At the LC-ωPBE-D3(BJ)/SMD//B3LYP-D4 level, Si–N bond cleavage by H2O, aided by H₂PO₄⁻(aq), in the SiF₃-N(SiH₃)₂ cluster model of silicon nitride (3 additional explicit water molecules, 1 M etchant, associative mechanism) (remark: this method missed its lab check) shows a G(reactant complex) − G(separated reactants) at 25 °C of 29.5 kJ mol⁻¹, a ΔG_TS1 referenced to the separate reactants (Si–O bond making and H transfer, T = 25 °C) of 34.7 kJ mol⁻¹, a Gibbs free energy of the first intermediate (adduct) relative to the separated reactants at 25 °C of -24.3 kJ mol⁻¹, a ΔG(separated reactants → transition state 2) for forming the Si–O bond at 25 °C of 5.5 kJ mol⁻¹, a Gibbs energy ΔG of the 2nd intermediate (addition complex) relative to the infinitely separated reactants at 25 °C of -14.9 kJ mol⁻¹ and a Gibbs energy ΔG at 25 °C of transition state 3 (silicon–oxygen bond cleavage accompanied by hydrogen transfer) referenced to infinitely separated reactants of 20.7 kJ mol⁻¹.
At the LC-ωPBE-D3(BJ)/SMD//B3LYP-D4 level, neutral hydrolysis of the Si–C bond of the SiC or SiCO model cluster Si(OH)₃-CH₂CH₂SiH₃ in water (direct pathway with no adduct intermediate, in pure water, 3 extra water molecules treated explicitly) (remark: this method missed its lab check) shows a G(reactant complex) − G(separated reactants) at 25 °C of 18.9 kJ mol⁻¹, a Gibbs energy of the transition state relative to the separated reactants (Si-O forms, Si-C breaks and 4 H transfers, 25 °C) of 202.4 kJ/mol and a free energy of the product complex with respect to the isolated reactants at 25 °C of -73.9 kJ mol⁻¹.
At the r²SCAN-D4/SMD//B3LYP-D4 level, Si–Si bond cleavage in the SiGe cluster model SiH₂(OH)-Si(SiH₃)₂GeH₃ by HF₂⁻ in aqueous solution (3 additional explicit water molecules, 1 M etchant, associative mechanism) (remark: this method missed its lab check) shows a G(reactant complex) − G(separated reactants) at 25 °C of 15.7 kJ mol⁻¹, a Gibbs free energy of the first intermediate (adduct) relative to the separated reactants at 25 °C of 58.3 kJ mol⁻¹, a Gibbs energy of the second transition state relative to the separated reactants (Si-F forms, Si-O breaks and H transfer, 25 °C) of 76.7 kJ/mol, a Gibbs energy ΔG of the 2nd intermediate (addition complex) relative to the infinitely separated reactants at 25 °C of 19.5 kJ mol⁻¹, a Gibbs energy of the third transition state relative to the separated reactants (Si-Si breaks and H transfer, 25 °C) of 51.3 kJ/mol and a ΔG(INT3) vs. separated reactants (bond broken, new group on the center, 25 °C) of 16.2 kJ mol⁻¹.
According to ωB97M-V/SMD//B3LYP-D4, H₃O⁺-assisted hydrolysis of Sn(OH)₃–OSn(OH)₃ (a cluster mimicking SnO₂) at the Sn–O bond in water (microsolvated by 3 additional H2O, c(etchant) = 1 mol/L, bond hydrolysis) (remark: this method missed its lab check; includes the metal's uptake of water; the metal may hold too few waters; forms with a further bridge, which can be much lower, were left out) has a G(reactant complex) − G(separated reactants) at 25 °C of -78.5 kJ mol⁻¹, a transition-state Gibbs energy with respect to the separated reactants (Sn–O scission, 25 °C) of -29.8 kJ mol⁻¹ and a free energy of the product complex with respect to the isolated reactants at 25 °C of -64.5 kJ mol⁻¹.
At the PBE0-D3(BJ)/SMD//B3LYP-D4 level, the aqueous cleavage of the In-O bond of In(OH)2(H2O)-OSn(OH)3 (a cluster model of an oxide of In, Ga, Zn or Sn, such as IGZO or ITO) by water (3 further explicit waters, in pure water, hydrolysis) (remark: this method missed its lab check; includes the metal's uptake of water; the metal may hold too few waters; forms with a further bridge, which can be much lower, were left out) shows a G(reactant complex) − G(separated reactants) at 25 °C of -64.0 kJ mol⁻¹, a transition-state Gibbs energy with respect to the separated reactants (In–O scission, 25 °C) of -34.4 kJ mol⁻¹ and a free energy of the product complex with respect to the isolated reactants at 25 °C of -40.8 kJ mol⁻¹.
According to ωB97M-V/C-PCM//B3LYP-D4, the cleavage by aqueous H₃PO₄ of the Ge–N bond in a Ge(OH)₃-NHGe(OH)₃ cluster modeling the oxidized surface of germanium nitride (3 additional explicit water molecules, 1 M etchant, associative mechanism) (remark: this method missed its lab check) has a G(reactant complex) − G(separated reactants) at 25 °C of 29.0 kJ mol⁻¹, a G(TS1) − G(separated reactants) for Ge–O formation at 25 °C of 22.1 kJ mol⁻¹, a relative Gibbs energy of the intermediate adduct (25 °C, separated reactants taken as zero) of -14.0 kJ mol⁻¹, a Gibbs energy at 25 °C of the second transition state, where the germanium–nitrogen bond breaks, referenced to infinitely separated reactants of 2.2 kJ mol⁻¹ and a free energy of the product complex with respect to the isolated reactants at 25 °C of -17.5 kJ mol⁻¹.
According to PBE0-D3(BJ)/SMD//B3LYP-D4, the aqueous cleavage of the Si-Cl bond of Si(OSiH3)2(OH)-Cl (a cluster model of SiO2 with leftover Cl) by HF (3 additional explicit water molecules, 1 M etchant, associative mechanism) (remark: this method missed its lab check) has a G(reactant complex) − G(separated reactants) at 25 °C of 19.2 kJ mol⁻¹, a G_rel of the 1st TS (Si–F formation with 2-fold H transfer, 25 °C, separated reactants as reference) of 49.4 kJ mol⁻¹, a relative Gibbs energy of the intermediate adduct (25 °C, separated reactants taken as zero) of 28.9 kJ mol⁻¹ and a free energy of the product complex with respect to the isolated reactants at 25 °C of -24.1 kJ mol⁻¹.
At the LC-ωPBE-D3(BJ)/SMD//B3LYP-D4 level, rupture of the silicon–oxygen bond of the low-k organosilicate model compound Si(CH₃)₂(OH)-OSi(OH)₃ by the combined action of HF and H₃O⁺ in an aqueous medium (3 more waters included explicitly, 1 mol dm⁻³ etchant with its components already associated, proceeds directly with no adduct) (remark: this method missed its lab check) shows a G(reactant complex) − G(separated reactants) at 25 °C of 17.2 kJ mol⁻¹, a free-energy barrier from the separated reactants at 25 °C for forming Si–F and breaking Si–O with 3 H transfers of 81.2 kJ mol⁻¹ and a free energy of the product complex with respect to the isolated reactants at 25 °C of 11.8 kJ mol⁻¹.
At the DLPNO-CCSD(T)/CBS//B3LYP-D4 plus ωB97M-V/SMD solvation level, the aqueous cleavage of the Si-O bond of SiF3-OB(OH)2 (a cluster model of borosilicate glass) by F⁻ (3 further explicit waters, etchant at 1 mol/L, associative path) (remark: this method missed its lab check) shows a G(reactant complex) − G(separated reactants) at 25 °C of 15.0 kJ mol⁻¹, a Gibbs free energy of the first intermediate (adduct) relative to the separated reactants at 25 °C of -35.4 kJ mol⁻¹, a ΔG(separated reactants → transition state 2) for forming the Si–O bond at 25 °C of -16.0 kJ mol⁻¹, a Gibbs energy ΔG of the 2nd intermediate (addition complex) relative to the infinitely separated reactants at 25 °C of -26.3 kJ mol⁻¹, a ΔG(TS3, 3 H transfers) vs. separated reactants at 25 °C of 15.8 kJ mol⁻¹ and a Gibbs free energy of the third intermediate (adduct) relative to the separated reactants at 25 °C of -14.7 kJ mol⁻¹.
At the r²SCAN-D4/SMD//B3LYP-D4 level, the aqueous cleavage of the Si-N bond of Si(OH)3-N(SiH3)2 (a cluster model of silicon nitride) by H3PO4 (3 further explicit waters, etchant at 1 mol/L, associative path) (remark: this method missed its lab check) shows a G(reactant complex) − G(separated reactants) at 25 °C of 19.8 kJ mol⁻¹, a G(TS1) − G(separated reactants) for Si–O formation at 25 °C of 68.4 kJ mol⁻¹, a relative Gibbs energy of the intermediate adduct (25 °C, separated reactants taken as zero) of 30.0 kJ mol⁻¹, a Gibbs energy at 25 °C of the second transition state, where the silicon–nitrogen bond breaks, referenced to infinitely separated reactants of 29.7 kJ mol⁻¹ and a free energy of the product complex with respect to the isolated reactants at 25 °C of -10.3 kJ mol⁻¹.
At the LC-ωPBE-D3(BJ)/SMD//B3LYP-D4 level, the aqueous cleavage of the Al-O bond of Al(OH)2(H2O)-OAl(OH)2(H2O) (a cluster model of Al2O3) by H2PO4⁻ (3 further explicit waters, etchant at 1 mol/L, a path on which the metal first binds the new group) (remark: this method missed its lab check; includes the metal's uptake of water; the metal may hold too few waters; forms with a further bridge, which can be much lower, were left out) shows a G(reactant complex) − G(separated reactants) at 25 °C of -18.4 kJ mol⁻¹, a G(TS1) − G(separated reactants) for Al–O formation at 25 °C of -3.9 kJ mol⁻¹, a relative free energy of the pre-cleavage intermediate carrying a new non-aqua ligand on the metal (25 °C, sum of isolated reactants set to zero) of -49.5 kJ mol⁻¹, a Gibbs energy at 25 °C of the second transition state, where the aluminum–oxygen bond breaks, referenced to infinitely separated reactants of -8.8 kJ mol⁻¹ and a free energy of the product complex with respect to the isolated reactants at 25 °C of -34.6 kJ mol⁻¹.
At the LC-ωPBE-D3(BJ)/SMD//B3LYP-D4 level, the Zr(OH)₃-NHZr(OH)₃ + HF₂⁻ reaction in water (Zr–N cleavage, cluster model of an oxidized Zr nitride surface) (explicit solvation by 3 further H2O, 1 mol dm⁻³ etchant, mechanism in which the metal first coordinates the new ligand) (remark: this method missed its lab check; includes the metal's uptake of water; the metal may hold too few waters; forms with a further bridge, which can be much lower, were left out) shows a G(reactant complex) − G(separated reactants) at 25 °C of -100.0 kJ mol⁻¹, a G(TS1) − G(separated reactants) for Zr–F formation at 25 °C of -86.0 kJ mol⁻¹, a relative free energy ΔG of IM1 at 25 °C (bond still intact, new ligand other than water at the metal centre, separated reactants taken as zero) of -155.6 kJ mol⁻¹, a ΔG(separated reactants → transition state 2) for forming the Zr–F bond at 25 °C of -133.2 kJ mol⁻¹, a free energy of intermediate 2, with the bond unbroken and a new non-aqua ligand on the metal centre, relative to the isolated reactants at 25 °C of -209.7 kJ mol⁻¹ and a free energy of the product complex with respect to the isolated reactants at 25 °C of -207.6 kJ mol⁻¹.